We ran HISS on TiGeO4 in #119 ((110) in-plane biaxial strain of -2.4%) and found that its min. optical phonon freq. at Γ (imag. as negative) is 197.2 cm-1.
We ran WC on RbKLi2Te2 in #99 and found that its atomic volume is 31 Å³/atom.
When Ba2Au in Amm2 is calculated with PBEsol, the atomic volume is 42 Å³/atom.
We ran PET-OMAD-S (machine-learned potential) on Cd3Zn3S2Te4 in Cm (+0.5% biaxial strain in the (001) plane) (remark: without LO-TO splitting) and found that its ω_max(Γ) is 275 cm-1.
We ran r2SCAN on Ge4Sn3C in Pm and found that its ⟨dNN⟩ for Sn is 2.406 Å.
When ZrAl3-type Pd3In in I4/mmm is calculated with MACE-MPA-0 (machine-learned potential), the atomic volume is 17 Å³/atom.
We ran rVV10 on CdNSe3 in R-3 and found that its min. optical phonon freq. at Γ (imag. as negative) is 46.44 cm-1.
When LaCo2SbAs in Fmm2 is calculated with HSE12s (remark: doubtful: it relaxed to a cell whose proportions differ from the given one's by over 8%), the D(E) averaged from about 0.4 eV below to about 0.4 eV above EF is 0.304 states/eV per atom, the near-EF spin polarization is 6.24 %, the largest local magnetic moment (spin contribution) is 2.019 Bohr magnetons and the ΔH_mix relative to LaCo2As2 (I4/mmm) and LaCo2Sb2 (I4/mmm) is 8.242 meV/atom.
We ran HSE06+D3(BJ) on CdI2-type SiS2 in #164 and found that its computed energy gap is 2.2 eV.
We ran HSE06 on Mg3N2 in P63/mmc and found that its computed smallest valence-to-conduction band gap at the same k-point is 2.519 eV. When Mg3N2 (anti-bixbyite, Ia-3) is measured, the band gap is 2.8 eV.
When Sn3S3Se2Te in #146 is calculated with HSE06+D3(BJ), the computed smallest valence-to-conduction band gap at the same k-point is 1.449 eV.
When Hf3ZrCN3 in #107 is calculated with PBEsol, the C33 is 580.9 GPa, the C44 is 148.3 GPa, the VRH Poisson's ratio is 0.227, the vL (polycrystal) is 6.522 km/s, the polycrystalline transverse sound velocity is 3.878 km/s and the ΘD (elastic) is 562.7 K.